First-principles data

* silicon, Osᵢ defect, charge -1, spin 1/2, about D2d symmetry, nucleus: Si with 4 Si at 2.35 to 2.38 Å and 1 Os at 2.70 Å, 2.7 Å from the atom with the most spin, mean of 4 alike: DD-PBE0 on HSE06 geometries net spin on the atom (in its Voronoi cell) 0.014 electrons
* 4H-silicon carbide, F_C–N_C, 4H polytype, charge -1, spin 1/2, on the hexagonal site of C and the quasi-cubic site of C, about C1 symmetry, nucleus: C with 4 Si at 1.88 to 1.93 Å, 1.93 Å from the atom with the most spin: r²SCAN on HSE06 geometries net spin on the atom (in its Voronoi cell) 0.038 electrons
* beta-silicon nitride, Mg_Si–Vac_N, charge 0, spin 1/2, on the N site with 3 Si at a mean 1.73 Å, about Cs symmetry, nucleus: Si with 4 N at 1.72 to 1.76 Å, 4.75 Å from the atom with the most spin, mean of 2 alike: HSE06 hybrid DFT (remark: this charge is never the stable one) net spin on the atom (in its Voronoi cell) 0.003 electrons, net s spin on the atom (in its PAW sphere) 0.001 electrons, net p spin on the atom (in its PAW sphere) 0.001 electrons, net d spin on the atom (in its PAW sphere) 0.001 electrons
* monoclinic HfO2 (P21/c), Mg on Hf's site next to a vacancy of O, charge +1, spin 1/2, on the O site with 3 Hf at a mean 2.08 Å, about C1 symmetry, nucleus: Hf with 7 O at 2.08 to 2.29 Å, 3.88 Å from the atom with the most spin: PBEsol on HSE06 geometries (remark: this charge is never the stable one) net spin on the atom (in its Voronoi cell) -0.001 electrons
* low quartz (silica), Siᵢ defect, charge +1, spin 1/2, about C1 symmetry, nucleus: Si with 2 O at 1.61 to 1.85 Å and 1 Si at 2.30 Å, part of the defect and with the most spin: HSE06 hybrid DFT (remark: the state is in doubt) net spin on the atom (in its Voronoi cell) 0.571 electrons, net s spin on the atom (in its PAW sphere) 0.075 electrons, net p spin on the atom (in its PAW sphere) 0.205 electrons, net d spin on the atom (in its PAW sphere) 0.006 electrons